r²SCAN+rVV10 predicts that LiNp2Rb3Se6 (C2/m, No. 12) has a zz component of the Li electric-field-gradient tensor in its principal axis system of 0.026 ×10²¹ V/m², a Li-site field-gradient asymmetry parameter of 0.43, an abs(CQ) for Li of 0.025 MHz and a position of the highest-frequency peak in the lithium NQR spectrum of 0.013 MHz.
r²SCAN+rVV10 gives BiRhSr (P21/c, No. 14) a zz component of the Bi electric-field-gradient tensor in its principal axis system of 41.2 ×10²¹ V/m², a Bi-site field-gradient asymmetry parameter of 0.93, an abs(CQ) for Bi of 421 MHz and a position of the highest-frequency peak in the bismuth NQR spectrum of 65.0 MHz.
r²SCAN+U predicts that Co2O24P6V3W (P1, No. 1) has a zz component of the W electric-field-gradient tensor in its principal axis system of -35.0 ×10²¹ V/m² and a W-site field-gradient asymmetry parameter of 0.04.
r2SCAN meta-GGA predicts that Ag2F12Sr5 (C2/m, No. 12) has a zz component of the Ag electric-field-gradient tensor in its principal axis system of -5.02 ×10²¹ V/m² and an Ag-site field-gradient asymmetry parameter of 0.99.
r2SCAN meta-GGA gives Au2La8Ni (C2/m, No. 12) a zz component of the Ni electric-field-gradient tensor in its principal axis system of 1.96 ×10²¹ V/m², a Ni-site field-gradient asymmetry parameter of 0.47, an abs(CQ) for Ni of 7.66 MHz and a position of the highest-frequency peak in the nickel NQR spectrum of 3.97 MHz.
r2SCAN meta-GGA predicts that Ca3Ga9Rh2 (Immm, No. 71) has a zz component of the Rh electric-field-gradient tensor in its principal axis system of -3.16 ×10²¹ V/m² and a Rh-site field-gradient asymmetry parameter of 0.56.
r2SCAN meta-GGA gives B4TbV (Pbam, No. 55) a zz component of the V electric-field-gradient tensor in its principal axis system of 5.50 ×10²¹ V/m², a V-site field-gradient asymmetry parameter of 0.91, an abs(CQ) for V of 6.92 MHz and a position of the highest-frequency peak in the vanadium NQR spectrum of 1.35 MHz.
r²SCAN+rVV10 predicts that Cs2Tl2SnBr6 (C2/m) has a zz component of the Sn electric-field-gradient tensor in its principal axis system of -0.64 ×10²¹ V/m² and a Sn-site field-gradient asymmetry parameter of 0.02.
r2SCAN meta-GGA gives Ca3HfO9Si2 (P21/c, No. 14) a zz component of the Hf electric-field-gradient tensor in its principal axis system of 25.6 ×10²¹ V/m², a Hf-site field-gradient asymmetry parameter of 0.49, an abs(CQ) for Hf of 2084 MHz and a position of the highest-frequency peak in the hafnium NQR spectrum of 435 MHz.
r2SCAN meta-GGA predicts that CuAu7Ga2Sb2 (I4/mmm) has a zz component of the Cu electric-field-gradient tensor in its principal axis system of -0.32 ×10²¹ V/m², a Cu-site field-gradient asymmetry parameter of 0.07, an abs(CQ) for Cu of 1.71 MHz, a position of the highest-frequency peak in the copper NQR spectrum of 0.856 MHz, a zz component of the Ga electric-field-gradient tensor in its principal axis system of -11.4 ×10²¹ V/m² and a Ga-site field-gradient asymmetry parameter of 0.00.
r2SCAN meta-GGA predicts that SrCd2P2 (P-3m1) has a zz component of the Sr electric-field-gradient tensor in its principal axis system of 0.22 ×10²¹ V/m², a Sr-site field-gradient asymmetry parameter of 0.00, an abs(CQ) for Sr of 1.60 MHz, a position of the highest-frequency peak in the strontium NQR spectrum of 0.267 MHz, a zz component of the Cd electric-field-gradient tensor in its principal axis system of 3.41 ×10²¹ V/m² and a Cd-site field-gradient asymmetry parameter of 0.00.
r2SCAN meta-GGA gives VRhZn (P4/nmm) a zz component of the V electric-field-gradient tensor in its principal axis system of 0.69 ×10²¹ V/m², a V-site field-gradient asymmetry parameter of 0.00, an abs(CQ) for V of 0.864 MHz, a position of the highest-frequency peak in the vanadium NQR spectrum of 0.185 MHz, a zz component of the Rh electric-field-gradient tensor in its principal axis system of -5.25 ×10²¹ V/m² and a Rh-site field-gradient asymmetry parameter of 0.00.